Simulation summary

Task: estimate the r2SCAN result for an O atom (bonded to 1 In and 2 Ga at 1.81 to 2.15 Å) in am-InGaZnO₄ (defect-free, quenched sample 4) (remark: such values missed their lab check; a learned potential made the glass).
Answer: NQCC C_Q for ¹⁷O 5.30 MHz and asymmetry parameter η of the electric field gradient tensor 0.50